rutile TiO2 (P42/mnm), Cr on Ti's site, net spin 1 μB at charge +1 and 2 μB at charge 0
functional: r2SCAN + one-dimensional multiphonon theory with HSE06 coupling
remark: depends on the cell's size; the host also self-traps holes; from an extrapolated curve; other routes probably dominate; such values missed their lab check badly, and real capture can be far faster
direct nonradiative multiphonon hole capture cross section at T = 300 K, initial charge state 0: 5.4e-18 cm²

sapphire (Al₂O₃), platinum at an interstitial site (Ptᵢ), net spin 1 μB at charge +1 and 0 μB at charge 0
functional: HSE06 + one-dimensional multiphonon theory
remark: one vibration describes it poorly; other routes probably dominate; such values missed their lab check badly, and real capture can be far faster
direct non-radiative multiphonon capture cross-section for electrons at 300 K, defect initially in charge state +1: 4.6e-24 cm²
direct non-radiative multiphonon capture cross-section for electrons at 150 K, defect initially in charge state +1: 6e-24 cm²
direct non-radiative multiphonon capture cross-section for electrons at 450 K, defect initially in charge state +1: 7.7e-24 cm²
Cn (300 K, direct multiphonon capture, defect charge q = +1 before capture): 8.6e-17 cm³/s
thermal activation energy of σn near 300 K, electron capture at q = +1: 0.01 eV

wurtzite GaN, oxygen-vacancy pair (O_N–Va_Ga), net spin 1 μB at charge -1 and 0 μB at charge -2
functional: DD-r2SCAN + one-dimensional multiphonon theory with HSE06 coupling
remark: other routes probably dominate; such values missed their lab check badly, and real capture can be far faster
direct non-radiative multiphonon capture cross-section for electrons at 300 K, defect initially in charge state -1: 3.1e-22 cm²

m-HfO₂, silicon-vacancy pair (Si_Hf–Va_O), on the O site with 3 Hf neighbours at a mean 2.08 Å, net spin 1 μB at charge +1 and 0 μB at charge 0, in a metastable form at charge +1
functional: r2SCAN + one-dimensional multiphonon theory with HSE06 coupling
remark: one charge is never the lowest (negative U); near or past the s-wave limit, so it only shows fast capture; depends on where the coupling is taken; such values missed their lab check badly, and real capture can be far faster
direct non-radiative multiphonon capture cross-section for electrons at 300 K, defect initially in charge state +1: 7.9e-14 cm²